DFT results

1. Os3As2 (P-3m1, trigonal): DFT-PBEsol lowest optical phonon frequency at Γ (imaginary shown as negative) 91.52 cm^-1
2. YSc3In2N6 (P3m1): rev-vdW-DF2 formation enthalpy -1.31 eV/atom
3. Ti2TaW3 (P3m1, trigonal): DFT-PBEsol lowest optical phonon frequency at Γ (imaginary shown as negative) 123.1 cm^-1, ρ_ab (phonon-limited, 300 K) 18.68 μΩ-cm, c-axis electron-phonon resistivity at 300 K 17.18 μΩ-cm, total EPC strength λ 0.447, mean free path l_e of conduction electrons at 300 K 4.884 nm
4. MoRh2 (Cmcm, orthorhombic): SevenNet-l3i5 (machine-learned potential) bulk modulus B 254 GPa
5. CaMgTl2BrCl5 (P1, triclinic): DSH (remark: doubtful: the cells may differ in a second way, such as a distortion that only some of them made, so their differences needn't come from the stated change) calculated E_g 5.72 eV
6. BaHOCl (P63mc, hexagonal): DFT-PBEsol lowest optical phonon frequency at Γ (imaginary shown as negative) 25.58 cm^-1, average ε_∞ 2.880, zero-frequency electronic refractive index (directional average) 1.697, Δn (n_e − n_o) -0.025
7. LaCo3Pd2 (Cmmm, orthorhombic), -3% strain along [010], no Poisson relaxation: DFT-PBEsol (remark: without LO-TO splitting) maximum zone-center phonon frequency (no LO-TO splitting) 312 cm^-1
8. CaMg5P4 (P-3m1, trigonal), biaxial ε_∥ = +2.4%, (0001) plane: SevenNet-l3i5+D3(BJ) (machine-learned potential) mean atomic volume 20.3 Å³ per atom
9. BaCaAsF (P4/nmm, tetragonal): DFT-r2SCAN lowest optical phonon frequency at Γ (imaginary shown as negative) 40.22 cm^-1
10. Ru5Ir (P-62m, hexagonal): PET-MAD-S 1.6 (machine-learned potential) lowest optical phonon frequency at Γ (imaginary shown as negative) 150.1 cm^-1
11. PdAu2Cu9 (P-3m1): DFT-r2SCAN calculated E_g 0.00 eV
12. TiSnO4 (I-4m2, tetragonal): DFT-r2SCAN κ_L (⊥ c, 300 K) 14.01 W/mK, c-axis phonon thermal conductivity κ_ph at T = 300 K 6.390 W/mK
13. Au3Ag3Sn2 (P-6m2, hexagonal): TM mean atomic volume 18.3 Å³ per atom
14. In2STe2 (Imm2, orthorhombic): PET-OMAD-S (machine-learned potential) bulk modulus B 21 GPa
15. LiScO2 (I-42d, tetragonal): RPA@r2SCAN formation enthalpy -3.03 eV/atom
16. La4Ni4As2SbP (Imm2, orthorhombic): MACE-MPA-0 (machine-learned potential) (remark: doubtful: the cell and its end members may not have kept one structure) excess enthalpy over a mechanical mixture of P-6m2 La2Ni2AsP and P-6m2 La2Ni2AsSb -6.262 meV atom⁻¹
17. Hg2CuSbS4 (I-42m, tetragonal): DFT-HSE06 calculated E_g 1.20 eV
18. MgCu2GeSe4 (I-42m, tetragonal), +3% axial strain in the [001] direction: DFT-r2SCAN strain-induced change in total energy 2.699 meV atom⁻¹, σ (uniaxial, tension positive) 1.314 GPa
19. Ir2PtNi (I-4m2, tetragonal), biaxial ε_∥ = -0.75%, (001) plane: AM05 mean atomic volume 13.2 Å³ per atom
20. HfRuTe (F-43m, cubic): DFT-r2SCAN direction-averaged hole mass m_h (harmonic mean) 0.296 mₑ
21. W2TiMoSe8 (Pmm2), +2.25% shear strain between [010] and [100]: DFT (LDA) electronic DOS in a window of about ±0.4 eV centered on the Fermi energy 0.360 states/eV per atom, strain-induced change in total energy 0.532 meV atom⁻¹, shear stress 0.376 GPa
22. Sc7In (Fm-3m, cubic): DFT-HSE06 electronic DOS in a window of about ±0.2 eV centered on the Fermi energy 0.570 states/eV per atom
23. CdRh2Al (Fm-3m, cubic), in the unit cell of CdRh2In: DFT-r2SCAN lowest optical phonon frequency at Γ (imaginary shown as negative) 139.2 cm^-1
24. ordered Cs0.75Rb0.25I (Cmmm, orthorhombic): DD-r2SCANH calculated E_g 6.51 eV
25. AgInGa4S4Se4 (P-42m): DFT-HSE06 mean atomic volume 24.5 Å³ per atom
26. ordered GaP0.2As0.8 (I-4m2, tetragonal): DFT-HSE06 unit cell dimension a 3.987 Å, unit cell dimension c 28.20 Å, density ρ 5.034 g/cm³, average nearest-neighbor distance ⟨d_NN⟩ 2.436 Å, minimum first-shell coordination distance d_min of Ga 2.397 Å, largest Ga–ligand distance in the first coordination shell 2.453 Å
27. ordered Ge0.125Si0.875 (P-4m2, tetragonal), biaxial ε_∥ = +4.5%, (001) plane: DFT-PBEsol lowest optical phonon frequency at Γ (imaginary shown as negative) 100.4 cm^-1, orientation-averaged phonon thermal conductivity at 300 K 48.79 W/mK, κ_L (⊥ c, 300 K) 58.08 W/mK, c-axis phonon thermal conductivity κ_ph at T = 300 K 30.20 W/mK, isotropic average of the lattice thermal conductivity tensor at 300 K in the absence of isotopic disorder 53.13 W/mK
28. 4H-Ge, input structure in space group P63/mmc: DFT-r2SCAN calculated lowest direct band-gap energy E_dir 0.266 eV
29. Cu3Sn2Pb (R32, rhombohedral): DFT-HSE06 electronic DOS in a window of about ±0.4 eV centered on the Fermi energy 0.307 states/eV per atom
30. LiCaIrH6 (F-43m, cubic): DFT (LDA) (remark: without LO-TO splitting) maximum zone-center phonon frequency (no LO-TO splitting) 2068 cm^-1
31. half-Heusler VFeSb, +1.5% axial strain in the [001] direction: DFT-PBEsol density ρ 8.045 g/cm³, average nearest-neighbor distance ⟨d_NN⟩ 2.484 Å, minimum first-shell coordination distance d_min of V 2.484 Å, largest V–ligand distance in the first coordination shell 2.484 Å, mean lateral strain ε_lat -0.393 %
32. BaRhO6I (P312, trigonal), +4.5% [11-20]/[0001] shear strain: DFT-r2SCAN static dielectric constant 10.0